Computed values

At the HSE06+D3(BJ) level, LaBr2I in R-3m shows a ΔHf of -2.2 eV atom⁻¹.
According to BEEF-vdW, RbCd4P2As in R-3m (+0.5% (0001) biaxial strain) has a lowest zone-center optical phonon frequency (negative if imaginary) of 33.64 cm⁻¹.